Computed values

| Compound | Space group | System | Functional | Remark | Result |
|---|---|---|---|---|---|
| iridium rhodium cobalt oxide IrRh2CoO8 | Cmmm | neutral nitrogen interstitial defect (N_i), 24-atom supercell | DFT-PBEsol | - | largest displacement of a host atom 0.842 angstrom |
| Cu2GeTe3 | Imm2 | (010) surface plane, thickness t = 12.6 Å | DFT-PBEsol | - | electronic DOS in a window of about ±0.2 eV centered on the Fermi energy 0.182 states/eV per atom |
| tantalum chromium tungsten nitride Ta4Cr3WN4 | I4mm | - | DFT-PBEsol | - | formation enthalpy -0.88 eV per atom |
| InAl3B2As6 | P1 | Hg substituting for B (site 1 of 2), 1 in 4 | DFT-r2SCAN | doubtful: a reported test of magnetic order or of stability may not show what is said of it | substitution energy E_sub -0.75 eV |
| Ti-Ru-Ni-Al compound TiRu2Ni3Al4 | - | (110)-oriented slab, ca. 8 Å thick, outermost aluminum exchanged for silicon | DFT-HSE06 | - | calculated band gap 0.00 eV |
| TiMo2CrN4 | Cm | - | DFT-r2SCAN | - | electronic DOS in a window of about ±0.4 eV centered on the Fermi energy 0.364 states/eV per atom; degree of spin polarisation around EF -3.73 %; maximum spin magnetic moment on a single atom 2.304 Bohr magnetons |
| magnesium bismuth nitride Mg2BiN | R-3m | - | PET-MAD-S 1.6 (machine-learned potential) | - | min. optical phonon freq. at Γ (imag. as negative) 23.66 cm-1 |
| MgHf3N | Cmcm | (110) surface, 9.4 Å film | DFT-HSE06 | doubtful: it includes the strain energy of another functional's geometry | surface formation energy 2.19 J/m² |
| CsRbPdSe2 | Imm2 | (100) surface, 11.5 Å film | HISS | - | electron affinity (EA) 2.07 eV |
| Ir2Sb2TeS | P21 | - | LDA (VWN) | - | calculated band gap 0.73 eV |
| Ru-Ir compound RuIr3 | Pm-3m | copper atom occupying an iridium lattice site (CuIr), site fraction 1/24 | vdW-DF2 | - | electronic DOS in a window of about ±0.4 eV centered on the Fermi energy 0.923 states/eV per atom |
| Ga4Al2As5Sb | P1 | - | DFT-PBEsol | - | calculated widest gap in the density of states around EF 0.469 eV; calculated HOMO-LUMO gap 0.469 eV |
| V4Ru4Ir5 | I4/m | - | HSE12s | - | electronic DOS in a window of about ±0.4 eV centered on the Fermi energy 0.586 states/eV per atom |
| Ti-Ta-W-Al compound TiTaWAl | F-43m | - | PET-OMat-S (machine-learned potential) | - | volume per atom 16.6 Å3/atom |
| YZn2Al2 | I4/mmm | neutral Ne interstitial, 25-atom cell | r2SCAN+D3(BJ) | - | electronic DOS in a window of about ±0.4 eV centered on the Fermi energy 0.250 states/eV per atom |
| KZrTe2 | R3m | (11-20) surface, 4.1 Å film | DFT-r2SCAN | - | average nearest-neighbor distance 3.032 angstrom; vertical distance between the film's topmost and bottommost nuclei 2.655 angstrom; shortest interatomic distance d_min 2.832 angstrom |
| gold oxide Au3O4 | P21/c | (001) surface plane, thickness t = 8.1 Å | DFT-r2SCAN | - | electronic DOS in a window of about ±0.2 eV centered on the Fermi energy 0.898 states/eV per atom |
| hafnium zirconium titanium nitride HfZr2TiN4 | P4mm | (110) surface plane, thickness t = 11.2 Å | optB88-vdW | - | electronic DOS in a window of about ±0.2 eV centered on the Fermi energy 0.396 states/eV per atom |
| Mg2CdS2Se | Cmc21 | (100) surface plane, thickness t = 12.3 Å | DFT (LDA) | - | ionization energy 6.20 eV |
| LuB2C | Pbam | sulfur atom occupying a carbon lattice site (SC), site fraction 1/8 | DFT-PBEsol | - | electronic DOS in a window of about ±0.4 eV centered on the Fermi energy 0.191 states/eV per atom |
| YAsSe | Pnma | - | DFT-HSE06 | doubtful: it includes the strain energy of another functional's geometry | formation enthalpy -1.66 eV per atom |
| CdSnGe2O6 | C2/c | (001) surface plane, thickness t = 10.5 Å | DFT-HSE06 | - | electron affinity (EA) 3.53 eV |
| tantalum vanadium carbide Ta6VC7 | R-3m | niobium atom occupying a tantalum lattice site (Nb_Ta) (site 3 of 3), Nb doping level: 16.7% | DFT-r2SCAN | - | electronic DOS in a window of about ±0.4 eV centered on the Fermi energy 0.352 states/eV per atom |
| ordered Mg0.5Hg0.5Te | I-42d | (110) surface plane, thickness t = 13.7 Å | DFT (LDA) | - | calculated lowest direct bandgap 1.221 eV |
| Cu6InO8Cl | Fm-3m | neutral helium interstitial defect (He_i), supercell size: 32 atoms, reference: pure elements | DFT-HSE06 | doubtful: it includes the strain energy of another functional's geometry | formation energy E_f 1.05 eV |
| SrCaNCl | R3m | (11-20) surface plane, thickness t = 7.5 Å | SCAN+rVV10 | - | electron affinity (EA) 1.47 eV |
| cesium copper cadmium selenide CsCuCdSe2 | Cmme | - | vdW-DF2 | doubtful | hole effective mass (harmonic mean over directions) 1.033 m0 |
| Cu-Al compound Cu4Al | P213 | lead atom occupying an aluminum lattice site (PbAl), Pb doping level: 25% | DFT-PBEsol | - | electronic DOS in a window of about ±0.4 eV centered on the Fermi energy 0.240 states/eV per atom |
| Y-Au-Bi compound YAuBi2 | P4/nmm | (100) surface plane, thickness t = 9.2 Å | HSEsol | doubtful: it includes the strain energy of another functional's geometry | surface formation energy 0.79 J/m² |
| hafnium copper antimonide Hf5CuSb3 | P63/mcm | neutral hafnium on the antimony site (HfSb), supercell size: 36 atoms, reference: pure elements | DFT-r2SCAN | - | formation energy E_f 1.87 eV |
| InAlBP3 | P3m1 | (11-20) surface, 7.4 Å film | r2SCAN+D4 | - | ionization energy 5.43 eV |
| Ba4Pd4LiAg3Zn4 | R3m | - | AM05 | - | calculated band gap 0.00 eV |